First-principles data

formula	system	functional	remark	result
rutile TiO2 with 1 Zn for Ti and 2 interstitial H in 8 formula units	lowest arrangement found, stress-free, space group Cm	DD-PBE0 on r2SCAN+rVV10 geometries	not checked against measurements	theoretical band gap 3.80 eV
180° domain wall on the (11-20) plane in wurtzite BN	the armchair inversion boundary, at -2% biaxial strain across the polar axis	r2SCAN+rVV10	not checked against measurements; small changes of the gap are unreliable	theoretical band gap (of a single domain, on the supercell's k-mesh) 5.50 eV; theoretical band gap (with the walls, on the supercell's k-mesh) 5.47 eV; valence band maximum referenced to the monodomain VBM -0.03 eV; conduction band minimum relative to that of a single domain -0.05 eV
ilmenite CdSnO3	stress-free, space group R-3	HSE06 on r2SCAN+rVV10 geometries	not checked against measurements; the ilmenite-type cell's phonons weren't tested	theoretical band gap 2.87 eV
tetragonal ZrO2:Sn (P42/nmc, Sn at 12.5% of cations)	stress-free, one quasi-random Zr28Sn4O64 cell	HSE06 on r2SCAN+rVV10 geometries	not checked against measurements	theoretical band gap (counting any defect levels) 5.49 eV
vacancy-compensated Ga-doped Hf0.5Zr0.5O2 in the antipolar Pbca structure, 6.25% Ga on cation sites, 1.56% V_O on O sites	clamped to the polar phase's (111) plane at -1% biaxial strain, in its own lowest orientation, one quasi-random Hf15Zr15Ga2O63 cell	r2SCAN	not checked against measurements	theoretical band gap (counting any defect levels) 4.06 eV
polar orthorhombic (Pca21) Hf0.5Zr0.5O2	clamped to the polar phase's (111) plane at 0% biaxial strain, in its own lowest orientation, one quasi-random Hf16Zr16O64 cell	HSE06 on r2SCAN+rVV10 geometries	not checked against measurements	theoretical band gap 5.72 eV
zinc-blende AlN with charge-compensating vacancies on 4.17% of the cation sublattice and 4.17% of the N sublattice	stress-free, Al46N46 cell	HSE06 on r2SCAN+rVV10 geometries	this method missed its lab check	theoretical band gap (counting any defect levels) 1.57 eV
perovskite SrTiO3 with 2 Y for Ti and 1 O vacancy in 8 formula units	lowest arrangement found, stress-free, space group P1	DD-PBE0 on r2SCAN+rVV10 geometries	not checked against measurements	theoretical band gap 4.91 eV
wurtzite Ga0.75Sc0.25N doped with 12.5% Lu on the cation sites	stress-free, one quasi-random Ga30Sc12Lu6N48 cell	HSE06	this method missed its lab check	theoretical band gap (counting any defect levels) 3.48 eV
tetragonal P42/nmc HfO2 with Yb substituting 6.25% of the cation sites and charge-compensating vacancies on 1.56% of the O sites	stress-free, one quasi-random Hf30Yb2O63 cell	HSE06 on r2SCAN+rVV10 geometries	not checked against measurements; 4f levels left out	theoretical band gap (counting any defect levels) 6.04 eV
tetragonal (P42/nmc) ZrO2 with Er on 6.25% of the cation sites and compensating vacancies on 1.56% of the O sites	stress-free, one quasi-random Zr30Er2O63 cell	HSE06	not checked against measurements; 4f levels left out	theoretical band gap (counting any defect levels) 5.68 eV
antipolar Pbca-HfO2 with 25% of the host cations replaced by titanium	stress-free, one quasi-random Hf24Ti8O64 cell	LDA	not checked against measurements	theoretical band gap (counting any defect levels) 2.61 eV
polar orthorhombic (Pca21) ZrO2 with Y on 6.25% of the cation sites and compensating vacancies on 1.56% of the O sites	(001) film at 0% biaxial strain, one quasi-random Zr30Y2O63 cell, uniform polarization reversal through the tetragonal structure	HSE06 on r2SCAN+rVV10 geometries	-	theoretical band gap (at the transition state) 5.19 eV
vacancy-compensated Sr-doped ZrO2 in the antipolar Pbca structure, 3.12% Sr on cation sites, 1.56% V_O on O sites	clamped to the polar phase's (001) plane at +1% biaxial strain, in its own lowest orientation, one quasi-random Zr31SrO63 cell	HSE06 on r2SCAN+rVV10 geometries	not checked against measurements	theoretical band gap (counting any defect levels) 5.37 eV
AlN (wurtzite), Ca content 4.17% and Ti content 4.17% of cation sites	stress-free, one quasi-random Al44Ca2Ti2N48 cell, uniform polarization reversal through the layered hexagonal structure	HSE06 on r2SCAN+rVV10 geometries	-	theoretical band gap (at the transition state) 2.92 eV
wurtzite Al0.67Sc0.33N carrying Ca on the cation sublattice at 8.33% site occupancy and O on the anion sublattice at 8.33% site occupancy	stress-free, one quasi-random Al28Sc16Ca4N44O4 cell	HSE06 on r2SCAN+rVV10 geometries	this method missed its lab check	theoretical band gap (counting any defect levels) 4.30 eV